First-principles data

GGA-PBEsol run on Sn4Sb3As (Pm-3m) finished: volume = 27.1 Å³/atom
r²SCAN run on fluorite-type PtAl₂ (Fm3̄m), (110) in-plane biaxial strain of +4.5% (remark: doubtful) finished: total energy per atom referenced to zero strain = 29.76 meV per atom
GGA-PBEsol run on Ge2SiC (P-4m2), -2% uniaxial strain along [001] finished: B0 = 116 GPa
r2SCAN0 run on cubic CsRb₃Br₄ (Pm3̄m) finished: computed band-gap energy = 6.44 eV